## In<sub>3</sub>Al<sub>2</sub>BN<sub>6</sub> (P31m), under uniaxial strain of +0.5% in the [0001] direction
PBE0@PBE results
computed smallest valence-to-conduction band gap at the same k-point: 2.433 eV

## ordered Hf<sub>0.5</sub>Zr<sub>0.5</sub>GeO<sub>4</sub> (P-4m2), in the HfZrTi<sub>2</sub>O<sub>8</sub> lattice
HSEsol results
computed smallest valence-to-conduction band gap at the same k-point: 4.651 eV

## SnSi<sub>2</sub>Ge<sub>3</sub> (P3m1)
r2SCAN results
remark: doubtful: the gap is so narrow that the bands may be crossed or inverted
computed smallest valence-to-conduction band gap at the same k-point: 0.165 eV

## 8H-silicon carbide (P6<sub>3</sub>mc), biaxially strained by +1.6% in the (0001) plane
HSE06@PBE results
computed smallest valence-to-conduction band gap at the same k-point: 3.872 eV
measured: unstrained SiC (3C, F-43m): smallest direct gap = 6.0 eV (298 K)